{"compound": "Sr2NiNbO6", "space_group": "I4/m", "system": "(100) surface", "method": "r²SCAN", "surface energy γ [J/m2]": 1.3}
{"compound": "Pt2Co5", "space_group": "C2/m, #12", "method": "r²SCAN", "highest magnetic moment on any atom [μB]": 2.07, "magnetization [T]": 1.40, "magnitude of the spin polarisation of the Fermi-level density of states [%]": 66, "magnetic energy difference ΔE = E_other − E_FM (lowest-energy other order) [meV per magnetic atom]": 88}
{"compound": "MgAg2SiS4", "space_group": "Pc, #7", "method": "r²SCAN+rVV10", "crystallographic density D_x [g/cm³]": 3.84, "energy relative to the most stable decomposition products [meV/atom]": 16, "cohesive energy per atom [eV/atom]": 3.94}
{"compound": "BeCdS2", "space_group": "I-42d, #122", "method": "the study of doping limits (r²SCAN, against HSE06's band edges)", "Fermi-level limit for hole doping, measured upward from the top of the valence band [eV]": -0.13, "n-type doping limit below the conduction band minimum [eV]": 0.43}
{"compound": "TlPb4Se5", "space_group": "I4/mmm", "method": "r²SCAN+rVV10", "computed band gap [eV]": 0.0}
{"compound": "Nb3SiC", "space_group": "Cmcm, #63", "method": "r²SCAN", "net magnetic moment μ [μ_B/atom]": 0.0}
{"compound": "NaH2AsO4·H2O", "space_group": "P21/m", "method": "r²SCAN+rVV10", "crystallographic density D_x [g/cm³]": 2.74, "energy relative to the most stable decomposition products [meV/atom]": -4, "cohesive energy per atom [eV/atom]": 3.88, "experiment": "NaH2AsO4(H2O) (phase not stated): density = 2530 kg/m³ (298 K)"}
{"compound": "Zr36O", "space_group": "P-3m1, #164", "system": "NSP calculation", "method": "r²SCAN", "crystallographic density D_x [g/cm³]": 6.45, "cohesive energy per atom [eV/atom]": 5.76, "Fermi-level density of states [per eV per atom]": 0.726}
{"compound": "AlPdSr", "space_group": "Pbcm, #57", "method": "r²SCAN", "net magnetic moment μ [μ_B/atom]": 0.0}
{"compound": "Li2O", "space_group": "Pnma", "system": "P on O's site", "method": "r²SCAN, against HSE06's band edges", "photon energy ħω_max at the maximum of the defect emission band [eV]": 3.58, "classical energy barrier to non-radiative capture at the defect [eV]": 3.03}
{"compound": "Ti3O3N2", "space_group": "Cmcm, #63", "method": "DD-r²SCANH", "energy by which the lowest direct gap exceeds the band gap with the DD-r2SCANH functional [eV]": 0.11}
{"compound": "Cu7NaP8N16(100) surface", "space_group": "I-4, #82", "method": "r²SCAN", "surface energy γ [J/m2]": 1.6}
{"compound": "FeOCl-type ZrNI", "method": "r²SCAN+D4", "V/N [Å³/atom]": 25}
{"compound": "CuMgCa4(331) surface", "space_group": "F-43m, #216", "method": "r²SCAN", "surface energy γ [J/m2]": 0.6}
{"compound": "Al5Ni3Hf2(100) surface", "space_group": "Cmc2_1, #36", "system": "NSP calculation", "method": "r²SCAN", "work function Φ [eV]": 4.6}
{"compound": "Fe2Co3Al", "space_group": "P-3m1", "method": "r²SCAN", "formation energy [eV/atom]": -0.3}